Calculated properties

Formula  Symmetry  System  Method  Remark  Result  experiment
MnCo2CuN  P4/mmm  -  LDA  -  magnetic moment per atom 0.63 μ_B/atom  -
Al2InP3  P6_322  -  HSE06  -  theoretical bandgap 0.00 eV  -
BeCdO2  I-42d  -  r²SCAN  -  static dielectric constant 11.5  -
BaNiO2  Cmcm  +2.4% shear strain between [001] and [010]  TPSSh  -  theoretical lowest direct band-gap energy E_dir 1.783 eV; energy relative to the unstrained structure 0.648 meV/atom; shear stress τ 0.556 GPa  -
CoAl5  I4/mcm  -  PBEsol  -  lowest q = 0 optical phonon frequency ν_opt (minus sign if imaginary) 137.7 1/cm; phonon resistivity ρph perpendicular to c at T = 300 K 31.90 μΩ-cm; phonon contribution to the c-axis resistivity at 300 K 37.33 μΩ-cm; electron-phonon coupling parameter 0.257; electron mean free path λ (300 K) 8.086 nm  -
V4ZnC2S  P-6m2  -  PBEsol  -  volume 11.3 Å3/atom  -
SrCuAgGeS3Se  P1  -  MS0  -  mh* (harmonic average over directions) 0.754 m₀; energy of mixing ΔE_mix (reference states: SrAg2GeS3Se and SrCu2GeS3Se, both in space group P1) 5.215 meV/atom  -
TiNbIn  I4mm  -  rev-vdW-DF2  -  D(E) averaged from about 0.2 eV below to about 0.2 eV above EF 1.207 states/eV per atom; average Fermi velocity 2.349 10⁵ m/s  -
YRu2P2  I4/mmm  +1.12% shear strain between [100] and [001]  r2SCAN+SOC  -  theoretical bandgap 0.00 eV  -
Hf2SnS4Se2  P-3m1  +3.6% shear strain between [0001] and [1-100]  rVV10  -  lowest q = 0 optical phonon frequency ν_opt (minus sign if imaginary) 12.79 1/cm  -
La3PS2  Immm  -  PBEsol  -  lowest q = 0 optical phonon frequency ν_opt (minus sign if imaginary) 95.80 1/cm  -
InSnBi  F-43m  -  OFR2  -  D(E) averaged from about 0.2 eV below to about 0.2 eV above EF 0.668 states/eV per atom; average Fermi velocity 8.984 10⁵ m/s  -
Ag5BrI4  I4/mmm  -  PET-MAD-S 1.6 (machine-learned potential)  without LO-TO splitting  maximum zone-center phonon frequency (no LO-TO splitting) 127 1/cm  -
ZrPt2Se5Te  Cm  -  HSE06+D3(BJ)  -  volume 22.4 Å3/atom  -
Y3Au3Ag3AlGa2  Imm2  -  vdW-DF-C09  doubtful: it includes the strain energy of another functional's geometry  heat of formation -0.57 eV/atom  -
ScBiO3  Cc  biaxially strained by +3% in the (100) plane, cell otherwise fixed  r²SCAN  -  static dielectric constant 32.3  -
GeSn2Si  Cm  -  SOGGA  -  heat of formation 0.18 eV/atom  -
SrPt5  P6/mmm  -  HSE06  without LO-TO splitting  maximum zone-center phonon frequency (no LO-TO splitting) 213 1/cm  -
LiIBr2  P6_3/mmc  uniaxial strain ∥ [1-100]: +1%  HSE06  -  theoretical lowest direct band-gap energy E_dir 1.772 eV  -
calcium tungsten oxide  I4_1/a  12 GPa  PBEsol  -  theoretical lowest direct band-gap energy E_dir 4.035 eV  -
Cs2MgCdAs2  P-4m2  -  PET-OMAD-S (machine-learned potential)  -  lowest q = 0 optical phonon frequency ν_opt (minus sign if imaginary) 56.87 1/cm  -
copper tantalum sulfide  P-43m  -  TM  -  theoretical bandgap 0.59 eV  band gap = 2.75 eV (sulvanite)
AsNO  P3_2  in the unit cell of PNO  AK13  -  theoretical lowest direct band-gap energy E_dir 3.710 eV  -
HfW2MoSi4  Pm  -  MACE-MPA-0 (machine-learned potential)  -  K0 204 GPa  -